## AuCu₂La [P4/mmm, no. 123]
PBEsol results
D(E) averaged from about 0.2 eV below to about 0.2 eV above EF: 0.615 states/eV per atom
Fermi velocity averaged over the Fermi surface: 4.684 10⁵ m/s
isotropic shear modulus μ (Hill approximation): 7.12 GPa
E_VRH: 20.73 GPa
elastic stiffness coefficient c11: 103.5 GPa
elastic stiffness coefficient c12: 89.16 GPa

## CdMg3Se4 [R-3m]
HSE06 results
calculated band-gap energy: 1.88 eV

## Ba₄Ge₃O₁₀ [I4/mmm, no. 139], [110] axis strained uniaxially by +0.75%
optPBE-vdW results
strain-induced change in total energy: 0.466 meV atom⁻¹
uniaxial stress (tension positive): 1.660 GPa

## Al₂Ga₃P₃Se₃ [Pm, no. 6]
HSE06 results
mass per unit volume: 3.973 g cm⁻³
avg. NN distance rNN: 2.366 Å
lattice parameter a: 5.530 Å
lattice parameter b: 3.865 Å
c-axis length: 11.60 Å
lattice parameter β (conventional cell): 90.03 deg

## Al₃Cl₄O₄V [Fmm2, no. 42], constrained to the Sc₃VO₄Cl₄ lattice
BEEF-vdW results
net magnetic moment μ: 0.17 μ_B/atom

## AuSbO4 [C2/c]
HLE16 results
calculated band-gap energy: 1.87 eV

## PbS₄Si [I-4, no. 82]
PBEsol results
formation enthalpy: -0.34 eV per atom

## Bi₂Se₇Sr₂ [Imma, no. 74]
SevenNet-0 (machine-learned potential) results
average volume per atom: 31.6 Å^3/atom

## AgTi₅ [P-6m2, no. 187]
rVV10 results
remark: doubtful: it includes the strain energy of another functional's geometry
formation enthalpy: 0.04 eV per atom

## AlNiSc₂ [Pmm2, no. 25]
PBEsol results
transverse elastic wave velocity in the polycrystal: 3.173 km s⁻¹
Debye temperature from elastic constants: 407.5 K

## gamma-BrH₄N
LDA results
remark: without LO-TO splitting
highest Γ-point phonon frequency: 3060 cm⁻¹
experimental value: BrH4N (phase II, disordered cubic (CsCl type), P-43m): highest zone-centre phonon = 3135 cm⁻¹ (single crystal, 300 K, F2 N-H stretch (nu3), highest Raman-active fundamental, Raman scattering)

## Ba₄Hf₃O₁₀ [I4/mmm, no. 139], pressurized to 8 GPa
PBEsol results
wavenumber of the lowest-lying optical phonon at the Brillouin zone centre (negative if imaginary): 50.46 cm⁻¹
one-third of the trace of the high-frequency dielectric tensor: 4.666
directionally averaged long-wavelength refractive index: 2.160
double refraction (ne − no): 0.015

## La3CuGe3 [Imm2], -3% biaxial strain in the (001) plane
PBEsol results
remark: without LO-TO splitting
highest Γ-point phonon frequency: 255 cm⁻¹

## Na3Ta2NbO9 [Cmmm]
PBEsol results
bulk modulus K: 202 GPa

## CuO₂Rb [Cmcm, no. 63]
DD-r2SCANH results
calculated smallest direct gap: 4.766 eV

## Ag₃Al₂Au₃ [P-62m, no. 189]
r²SCAN results
formation enthalpy: -0.23 eV per atom

## CdPbS₂ [P3m1, no. 156]
r2SCAN+rVV10 results
wavenumber of the lowest-lying optical phonon at the Brillouin zone centre (negative if imaginary): 18.60 cm⁻¹

## inverse Heusler Mn₂RuSn [F-43m, no. 216], constrained to the Mn₂FeSn lattice
r²SCAN results
avg. NN distance rNN: 2.686 Å
Ru-site bond length averaged over the 8 nearest neighbours: 2.686 Å

## BiClI₂Mg₃ [Pm, no. 6]
HSE06 results
average electron effective mass: 0.23 m_e

## CdIn₂N₄Si [I-42m, no. 121]
PET-OMat-S (machine-learned potential) results
formation enthalpy: -0.27 eV per atom

## Mg₃SSe₂ [Immm, no. 71]
HSE06+BSE results
n_BSE(589 nm): 2.643

## CsNO2 [C2]
r²SCAN results
average volume per atom: 24.9 Å^3/atom

## CuO₆Sr₄Zn [C2/m, no. 12]
r²SCAN results
largest local magnetic moment (spin contribution): 0.572 Bohr magnetons

## BiSbSr₂Zn [Pmmn, no. 59]
PBEsol results
remark: without LO-TO splitting
highest Γ-point phonon frequency: 199 cm⁻¹